Computed values

At the DFT (r2SCAN) level, cubic SrYRh₄ (F-43m) shows a density ρ of 8.95 g/cm³, a cohesive energy per atom of 5.13 eV atom⁻¹ and a DOS at the Fermi level of 0.687 per eV per atom.